Simulation summary

- monoclinic zirconium oxide (P2_1/c, No. 14), complex of a silicon substitutional on zirconium and a silicon substitutional on zirconium, charge +1, C1 symmetry, atom: the defect's Si with the longer distance to its nearest O, with 6 O as neighbours: DFT (r2SCAN) Einstein wavenumber ν̃_E in the stiffest direction with the remaining atoms held fixed 491 cm⁻¹, Einstein-oscillator wavenumber ν̃_E for one atom vibrating along its second-stiffest axis in an otherwise rigid lattice 466 cm⁻¹, ν̃_E (softest axis, all other atoms fixed) 381 cm⁻¹
- a-Ga-Zn-O (cation ratio Ga:Zn = 1:5), O atom (bonded to 4 Zn; 1.81 Å from the defect) at an O vacancy (charge +2; the missing O was bonded to 4 Zn; nearest metals Zn at 1.6 Å, Zn at 1.9 Å, Zn at 2.2 Å, Zn at 2.5 Å and Zn at 3.1 Å): DFT (r2SCAN) (remark: such values missed their lab check; a learned potential made the glass; includes a lasting rearrangement of the glass) ¹⁷O quadrupolar coupling constant C_Q 2.62 MHz, electric field gradient asymmetry parameter 0.55
- hydroxylated (0001) surface of hexagonal La2O3 with 10.0 OH groups per nm², O atom (in C8H20N2OTa; bonded to H and Ta; accepting an H bond from O) of the adsorbed product of the step O-Ta(NtBu)(NEt2)2* + H2O → O-Ta(NtBu)(NEt2)(OH)* + HNEt2 (earlier: Ta(NtBu)(NEt2)3 binds at O-H and loses NEt2 as HNEt2), surface coverage 0.83 nm⁻²: r²SCAN ΔSCF on r²SCAN+rVV10 geometries (remark: not checked against measurements; one of several forms of this termination; the surface is metastable, as it has a lower form; the product may have lower forms) O 1s initial-state shift vs. O bound to 2 H in H2O(g) -1.34 eV
- the transition state of the gas-phase protolysis TaH3Cp2 + CH3OH → TaH2(CH3O)Cp2 + H2, singlet path: ωB97X-D3(BJ) interatomic distance R(Ta-H) of the cleaving bond 2.12 Å, MBO(Ta–H) for the breaking bond 0.40, interatomic distance R(H-O) of the cleaving bond 1.34 Å, MBO(H–O) for the breaking bond 0.26, Ta···O separation in the nascent bond 2.30 Å, Mayer bond order of the forming Ta-O bond 0.48
- wz-AlN:Ca,Zr with 16.7% Ca and 16.7% Zr as percentages of all cation sites, (0001) thin film, in-plane biaxial strain 0%, one Al32Ca8Zr8N48 quasirandom supercell, homogeneous ferroelectric switching along the path through the planar h-BN-like configuration: HSE06 on r²SCAN+rVV10 geometries theoretical E_g (at the transition state) 1.70 eV
- hafnium dioxide (HfO2) (Pca2_1, No. 29), indium substitutional on hafnium, charge 0, spin 1/2, about C1 symmetry, nucleus: In with 7 O at 2.07 to 2.47 Å, part of the defect, 2.47 Å from the atom with the most spin: DD-PBE0 on HSE06 geometries (remark: a lower, rearranged state exists; the electron may be partly the host's own) quadrupolar coupling constant C_Q of ¹¹⁵In -152 MHz, spin density integrated over the atom's Voronoi cell 0.000 electrons
- N-on-O substitutional defect near the amorphous HfO2/amorphous InGaZn4O7 heterointerface, 0.8 Å deep in the a-InGaZn4O7 layer measured from interface 2, bonded to 1 Hf, 1 In and 2 Zn: HISS (remark: one site in one model; includes a wider rearrangement of the stack; not converged with the cell's size; the same calculation in HSE06 missed its lab check) defect effective U parameter centered on charge state +4 1.60 eV, defect effective U parameter centered on charge state +3 -0.78 eV, defect effective U parameter centered on charge state +2 0.59 eV, defect effective U parameter centered on charge state +1 -0.14 eV
- beta-Si3N4 (P63/m), Os on Si's site, charge -1, spin 1/2, about Cs symmetry, nucleus: Os with 5 N at 1.89 to 2.46 Å, part of the defect and with the most spin: hybrid DFT (HSE06) spin density integrated over the atom's Voronoi cell 0.655 electrons, s-orbital spin population in the atom's PAW sphere 0.042 electrons, integrated p spin density inside the atomic PAW sphere 0.019 electrons, integrated d spin density inside the atomic PAW sphere 0.569 electrons
- gaseous Ni(NMe2)2, name: bis(dimethylamido)nickel: CCSD(T)//ωB97X-D3(BJ) (remark: not checked against measurements; a ground state's spin is unsure) vertical ionisation energy (VIE) 6.84 eV, adiabatic ionization energy (AIE) 6.78 eV, vertical electron affinity 1.44 eV, EA_adiab 1.53 eV
- Si0.5Ge0.5(001)-(2×1) with all other surface sites capped by H, band of the rock of GeH3 bonded to Si (mixed with the motion of the slab's own bonds; 4 modes per cell) at the reacting site after the step Ge2H6(g) → GeH3* + GeH3* (at the two atoms of one dimer (bare Si and bare Si)), in-plane cell area of 2.5 nm²: rev-vdW-DF2 (remark: the product may have lower forms) intensity-weighted band centre (harmonic) 452 cm⁻¹
- cubic zinc(II) selenide, phosphorus substitutional on selenium, [defect] = 1×10²⁰ cm⁻³, q = -1, ignoring scattering from mobile carriers: HSE06 (partly with r²SCAN force constants) + T-matrix and Boltzmann transport (remark: the same calculation in r2SCAN missed its lab check on dopants that give free carriers; the defect's scattering is probably a little low) phonon heat conductivity at a temperature of 200 K 23.9 W m⁻¹ K⁻¹, phonon heat conductivity at a temperature of 400 K 11.4 W m⁻¹ K⁻¹, phonon heat conductivity at a temperature of 600 K 7.15 W m⁻¹ K⁻¹
- w-aluminium nitride, gold substitutional on aluminum, charge +2, spin 1, about C3v symmetry, nucleus: N with 4 Al at 1.87 to 1.90 Å, 2.91 Å from the atom with the most spin, mean of 6 alike: hybrid DFT (HSE06) ¹⁴N A-tensor eigenvalue of smallest magnitude 0.14 MHz, ¹⁴N principal hyperfine coupling constant (middle by magnitude) 0.15 MHz, largest-magnitude principal value of the ¹⁴N hyperfine tensor 3.42 MHz, part of the ¹⁴N hyperfine constant a_iso due to core-electron spin polarization -1.04 MHz
- α-AlF3(01-12) at its fivefold site, ligand transfer F* + HI → I* + HF, which hands I to a top Al atom (originally bonded to 5 F), 1.92 nm² cell: HSE06-D3(BJ)//r²SCAN+rVV10 (remark: not checked against measurements) initial-state adsorption energy E_ads (negative values indicate binding) -0.82 eV, ΔE (separated reactants → separated products) 0.36 eV
- α-cristobalite SiO2(101) with 4.9 single silanols per nm², etch step (*NH)SiF2(CH3) + HF(g) + NH3(g) → *NH2 + NH3(g) + SiF3(CH3)(g) (HF breaking the last Si-N back bond, with NH3 as the proton's relay), 1.63 nm² cell: HSE06-D3(BJ)//r²SCAN+rVV10 with a CCSD(T) cluster correction (remark: r2SCAN+rVV10 missed its lab check on barriers; a lower path may exist; a proton is already shared or passed in the adsorbed state) intrinsic activation barrier (referenced to the adsorbed reactants) 0.58 eV
- niobium monoarsenide (NbAs) (I4_1md, No. 109), suspended (112)-oriented film, 0.68 nm in thickness,, 6 atomic layers thick, different top and bottom surfaces, ordered adsorption of N (3.2 atoms/nm²) on the Nb-terminated top only, conduction along [1-10] at 300 K: RPBE on rescaled r²SCAN geometries (remark: not checked against measurements; functionals differ widely on its moments; for the clean film: very sensitive to the Fermi level) ballistic conductance normalized to the clean-film value in the same crystallographic direction 2.01
- an As vacancy with added N near the interface of Al2O3 on cation-terminated In0.5Ga0.5As(001), 2.0 Å into the In0.5Ga0.5As from interface 1, the upper cation-terminated (001) face of In0.5Ga0.5As against Al2O3: hybrid DFT (HSE06) (remark: one site in one model; includes a wider rearrangement of the stack; not checked against measurements) energy of reaction for passivation, with the atomic chemical potential fixed by N2 molecules and E_F at the centre of the In0.5Ga0.5As band gap (negative if energy is released) -0.01 eV, passivation energy using NH3, liberating 3/2 H2, negative when exothermic, with E_F at gap centre of In0.5Ga0.5As 1.10 eV
- clean GaN(10-10) surface, ordered monolayer of the sulfonic acid C6H6O3S (R-SO3H → RSO3* + H*, R = phenyl, H* on a surface anion), 2-molecule cell, 2.43 molecules/nm²: BEEF-vdW on rev-vdW-DF2 geometries (remark: not checked against measurements) reaction energy per molecule relative to the uncoated surface and gas-phase molecules (negative = favorable) -3.68 eV
- carborundum (SiC) (P6_3mc, No. 186), O substituting for Si at the (0001) single Shockley-type stacking fault, (3,1) in Zhdanov notation,, 4H crystal, Zhdanov numbers ordered toward the Si face, Q = 0, vs. the same defect on a hexagonal bulk site: PBEsol on rescaled r²SCAN geometries (VASP) (remark: not checked against measurements) site energy at 0.9 Å from the fault center toward the anion face (cubic stacking) 0.011 eV, E_seg (hexagonal stacking, 1.6 Å from the fault midplane toward the cation face) -0.009 eV, E_seg (hexagonal stacking, 4.1 Å from the fault midplane toward the cation face) -0.020 eV
- Zn4SeS3 (P-43m, No. 215), aluminum substitutional on zinc, atomically ordered alloy, each species in equilibrium with its pure elemental phase: rev-vdW-DF2 with HSE06 band edges (remark: not checked against measurements) energy of defect formation with the Fermi level at the gap centre -0.59 eV, q minimizing the formation energy E_f(q) at E_F = E_g/2 above the VBM 1 e
- amorphous AlOF, ligand transfer F* + Ga(CH3)3 → CH3* + GaF(CH3)2, which hands CH3 to a top Al atom (originally bonded to 4 F and 2 O), 1.39 nm² cell: r²SCAN+rVV10 (remark: one site of one small amorphous model; the ligand ends on another atom; the starting site has a lower form) zero-point correction to ΔE_r, non-interacting reactants to non-interacting products 0.00 eV
- O2* dissociation to 2 O* on PF3/Ru(0001) at a coverage of 2.9 PF3/nm², in-plane cell area 1.02 nm²: rev-vdW-DF2 (remark: not checked against measurements; an adsorbed state may be short-lived) reaction energy with each species adsorbed separately -3.76 eV
- reaction SiC(CH3)(NCH3)2* → Me-amd* + Si* on Ni/Si-terminated NiSi(010) (axes b < a < c), Me-amd: N,N'-dimethylacetamidinate: rev-vdW-DF2 d_TS(C-Si), breaking bond 2.22 Å, abs(ν_imag) at the TS, rigid slab 139 cm⁻¹, total net Bader charge of the adsorbed species in the TS geometry -0.95 e, ΔE_ZPE‡ for the forward reaction -0.04 eV
- amorphous In-Zn oxide (In:Zn = 1:2), O atom (bonded to 2 In and 2 Zn at 2.04 to 2.19 Å), defect-free, quenched sample 4: LAK on r²SCAN geometries (remark: such values missed their lab check; a learned potential made the glass) ¹⁷O quadrupolar coupling constant C_Q 2.98 MHz
- a-Ga-Zn-O (cation ratio Ga:Zn = 5:1), O atom (bonded to 3 Ga at 1.81 to 1.96 Å), quenched structure 4, no defects: r²SCAN with semicore states (remark: such values missed their lab check; a learned potential made the glass) ¹⁷O quadrupolar coupling constant C_Q 5.22 MHz